Y2RuGe2 (C2/m), pair: Ge Ru
functional: PET-OMATPES scaled to r2SCAN, in a cluster expansion on structures that the potential relaxed and DFT didn't
share of antisites at 1000 K by a learned potential's cluster expansion, scaled to DFT: 0.0 %
ordering energy by a learned potential's cluster expansion, scaled to DFT: 227 meV per atom

CuPdLaSi2 (I-4m2, #119), pair: Cu Pd
functional: PET-MAD, in a cluster expansion on structures that the potential relaxed and DFT didn't
remark: not scaled to DFT
share of antisites at 1000 K by a learned potential's cluster expansion, scaled to DFT: 50 %
ordering energy by a learned potential's cluster expansion, scaled to DFT: -3 meV per atom